DFT results

BaSnTeO₆ (P312, No. 149) by HSE06 → net spin moment 0.00 μB per atom
CdGeO₃ ilmenite (R3̄, No. 148) by DD-RSH-CAM with spin-orbit coupling → computed band gap Eg 4.35 eV
PtTe2 (P-3m1), scheme: MBD-FI, parts: layers by HSE06 without dispersion (on r2SCAN+rVV10's structures) → exfoliation energy E_exf at the HSE06 level with no vdW term 3.0 meV/Å^2
B2 HfOs by r2SCAN → elastic shear modulus 131 GPa, elastic modulus 331 GPa
β-Sr2CrO4 (Pna21), (100) surface, on: cation by r2SCAN+U → energy change upon NH₃ adsorption on a metal or metalloid ion -0.94 eV
ZrGa₃ (I4/mmm, No. 139) by r2SCAN → elastic shear modulus 83 GPa, elastic modulus 198 GPa
NaSrMo2O6 (P4/mmm), (110) surface by r2SCAN+rVV10 → surface energy 1.41 J/m2
LaMg₃Ir (Pnma, No. 62) by r2SCAN+rVV10 → volume 23.3 A^3/atom